Relaxed structures from a DFT study of the aqueous cleavage of the Si-O bond of Si(OH)3-OSi(NH2)3 (a cluster model of silicon oxynitride) by water (helped by H3PO4); 3 further explicit waters

They can include metastable forms and fragments. Learned potentials proposed many of the starting structures.

The reactants' complex (20 H, 3 N, 12 O, 1 P and 2 Si atoms, singlet), relaxed in B3LYP-D4 in a continuum of water:
38
pbc="F F F"
N 2.697 -0.547 1.823
Si 1.833 0.793 1.275
N 2.501 2.232 1.834
N 1.912 0.647 -0.544
O 0.222 0.841 1.494
Si -1.177 0.174 1.996
O -1.566 0.956 3.379
O -1.004 -1.418 2.256
O -2.352 0.498 0.904
O -2.522 -1.095 -1.225
O 1.287 -4.262 -1.018
P 0.549 -2.885 -0.649
O 0.783 -2.684 0.822
O 1.008 -1.776 -1.563
O -0.975 -3.243 -0.945
O -2.076 3.01 -0.215
O -0.717 -0.105 -2.883
O 0.015 2.358 -1.816
H 2.369 -1.472 1.532
H 3.055 -0.56 2.776
H 1.967 3.097 1.868
H 3.505 2.397 1.848
H 1.596 -0.295 -0.893
H 1.293 1.347 -1.01
H -2.445 0.817 3.762
H -2.276 2.13 0.185
H -2.458 -0.11 0.119
H -3.397 -1.237 -1.617
H -1.959 -0.646 -1.924
H 1.269 -4.479 -1.965
H -0.333 -1.93 1.712
H 2.862 0.789 -0.904
H -2.879 3.258 -0.697
H -1.59 -2.456 -1.027
H -0.051 -0.711 -2.479
H -0.46 0.794 -2.575
H -0.748 2.666 -1.26
H 0.262 3.108 -2.377

The products' complex (20 H, 3 N, 12 O, 1 P and 2 Si atoms, singlet), relaxed in B3LYP-D4 in a continuum of water:
38
pbc="F F F"
N 0.961 0.973 1.693
Si 1.147 2.189 0.506
N 2.133 3.447 1.032
N 1.861 1.302 -0.928
O -0.227 2.827 -0.077
Si -2.624 0.303 1.227
O -4.22 0.428 1.572
O -2.162 -1.255 1.025
O -1.757 0.923 2.458
O -2.358 1.19 -0.121
O 2.182 -2.58 -0.922
P 0.644 -2.178 -0.905
O 0.41 -1.888 0.657
O 0.425 -0.896 -1.683
O -0.16 -3.362 -1.355
O -2.805 -3.027 -0.813
O -1.951 0.038 -2.421
O 3.872 -0.63 -0.141
H 1.452 1.102 2.578
H 1.002 -0.01 1.408
H 2.047 4.388 0.654
H 3.045 3.284 1.452
H 1.246 0.505 -1.26
H 2.022 1.919 -1.733
H -4.579 -0.079 2.315
H -2.534 -1.851 0.308
H -0.777 0.982 2.294
H -2.28 0.731 -1.017
H -1.077 -0.385 -2.194
H 2.812 -1.858 -0.644
H -0.536 -1.648 0.863
H 2.762 0.842 -0.696
H -3.273 -2.739 -1.612
H -1.868 -3.195 -1.099
H -2.556 -0.699 -2.598
H -1.046 2.265 -0.125
H 4.762 -0.708 -0.521
H 4.006 -0.651 0.821

An intermediate (20 H, 3 N, 12 O, 1 P and 2 Si atoms, singlet), relaxed in B3LYP-D4 in a continuum of water:
38
pbc="F F F"
N 2.253 -0.399 0.165
Si 0.827 -0.644 1.091
N 0.879 -2.212 1.715
N 0.83 0.449 2.579
O -0.405 -0.062 0.249
Si -2.172 -0.041 0.444
O -2.092 1.641 0.274
O -1.962 -0.74 1.969
O -3.914 0.051 0.561
O 0.155 1.197 -2.089
O 2.148 -1.937 -2.065
P 0.782 -2.212 -2.806
O 0.949 -3.318 -3.777
O -0.272 -2.542 -1.687
O 0.333 -0.889 -3.522
O -2.215 -1.039 -0.942
O 2.111 2.588 -0.731
O 0.156 2.851 1.202
H 3.131 -0.7 0.591
H 2.38 0.54 -0.226
H 0.139 -2.554 2.323
H 1.272 -2.965 1.154
H 0.687 1.438 2.276
H 0.042 0.22 3.199
H -2.956 2.076 0.321
H -1.017 -1.886 -1.445
H -4.369 -0.794 0.684
H 0.947 1.725 -1.841
H -0.107 0.779 -1.232
H 2.142 -1.343 -1.234
H -2.779 -0.841 2.476
H 1.687 0.399 3.142
H -3.098 -1.253 -1.277
H 0.317 -0.026 -2.954
H 2.498 3.433 -1.005
H 1.451 2.809 -0.03
H -0.7 2.494 0.847
H -0.056 3.707 1.604

An intermediate (20 H, 3 N, 12 O, 1 P and 2 Si atoms, singlet), relaxed in B3LYP-D4 in a continuum of water:
38
pbc="F F F"
N 2.371 -0.389 0.265
Si 0.899 -0.599 1.091
N 0.765 -2.184 1.617
N 0.776 0.443 2.591
O -0.246 0.101 0.127
Si -2.219 0.135 0.339
O -2.004 1.782 0.145
O -1.841 -0.557 1.807
O -3.911 0.246 0.503
O 2.215 2.663 -0.59
O 2.232 -2.19 -1.918
P 0.884 -2.323 -2.786
O 1.056 -3.537 -3.638
O -0.256 -2.611 -1.695
O 0.585 -1.012 -3.478
O -2.16 -0.846 -1.02
O 0.373 1.133 -2.071
O 0.19 2.913 1.377
H 3.213 -0.774 0.696
H 2.569 0.546 -0.105
H -0.016 -2.488 2.193
H 1.131 -2.943 1.045
H 0.645 1.448 2.32
H -0.051 0.186 3.147
H -2.833 2.285 0.15
H -0.904 -1.881 -1.498
H -4.394 -0.581 0.643
H 1.572 2.838 0.13
H 0.029 0.542 -0.785
H 2.244 -1.484 -1.215
H -2.589 -0.704 2.403
H 1.597 0.375 3.205
H -3.023 -1.061 -1.403
H 1.674 2.199 -1.26
H -0.371 1.651 -2.415
H 0.464 0.322 -2.676
H -0.64 2.62 0.928
H -0.027 3.739 1.834
